| Crystal | Space group | System | Functional | Remark | Result |
|---|---|---|---|---|---|
| WTiMo₂S₈ (tungsten titanium molybdenum sulfide) | Pmm2, no. 25 | - | GFN1-xTB (tight binding) | doubtful: it relaxed to a cell whose proportions differ from the given one's by over 8% | density of electronic states g(E) within roughly 0.4 eV on either side of the Fermi level 0.432 states/eV per atom |
| BiSbAs₂ | Pm, no. 6 | Si substituting for As (Si_{As}) (next to 2 Bi and 4 Sb), 1 in 16 | PBEsol | - | energy of substitution 0.70 eV |
| BiTeO4 | P1 | Sb substituting for Bi (site 3 of 3), 1 in 8 | DD-RSH-CAM | - | computed widest band gap in the vicinity of the Fermi level 4.109 eV; computed HOMO-LUMO energy gap ΔEHL 4.109 eV |
| SiGeBi₂Te₆ | P31m, no. 157 | - | LDA | - | formation energy from the elements -0.13 eV atom⁻¹ |
| VRu2Ga | Fm-3m | Fe substituting for Ru, 1 in 16 | PBEsol | - | density of electronic states g(E) within roughly 0.4 eV on either side of the Fermi level 0.328 states/eV per atom |
| Hf3Zr4CN6 | P1 | neutral N vacancy (site 2 of 6), 28-atom cell, from the pure elements | OFR2 | doubtful: it includes the strain energy of another functional's geometry | defect formation energy 3.47 eV |
| corundum-type Ti₂O₃ | - | Al substituting for Ti (Al_{Ti}), 1 in 16 | GFN1-xTB (tight binding) | - | density of electronic states g(E) within roughly 0.4 eV on either side of the Fermi level 1.432 states/eV per atom |
| TaSiP | - | film, in (100) orientation,, about 8 Å thick (on the ordered crystal's own axes), with W for the outermost Ta | LDA | - | density of electronic states g(E) within roughly 0.2 eV on either side of the Fermi level 0.230 states/eV per atom |
| Ir₃Ni intermetallic | P4/mmm, no. 123 | Pd substituting for Ni (Pd_{Ni}), 1 in 8 | PET-OMat-S (machine-learned potential) | - | energy of substitution 0.44 eV |
| MgScPdNi | F-43m | - | AM05 | - | density of electronic states g(E) within roughly 0.4 eV on either side of the Fermi level 0.619 states/eV per atom |
| InGa₂AlP₄ (indium gallium aluminum phosphide) | I-4, no. 82 | Se substituting for P (Se_{P}), 1 in 16 | PBEsol | - | energy of substitution 0.60 eV |
| Pb₂HgSnTe₃Se | Pm, no. 6 | - | PET-MAD-S 1.6 (machine-learned potential) | - | bulk modulus K 23 GPa |
| SrAl₂Te₄ (strontium aluminum telluride) | Cccm, no. 66 | Sb substituting for Te (Sb_{Te}) (site 2 of 2), 1 in 24 | SOGGA | doubtful: the moment doesn't fit the electron count, so bands are partly filled on this k-mesh | total spin moment ms of the cell 0.516 μ_B; largest atomic spin magnetic moment 0.112 μ_B |
| RhPtNiAl₃ intermetallic | P4mm, no. 99 | - | PBEsol | - | formation energy from the elements -0.90 eV atom⁻¹ |
| Sr₂CaAg₆ intermetallic | P6/mmm, no. 191 | (10-10) facet, 21.2 Å film | PBEsol | - | surface energy 0.81 J/m2 |
| Mg3Cd5Si4 | P-43m | - | r²SCAN | - | formation energy from the elements 0.04 eV atom⁻¹ |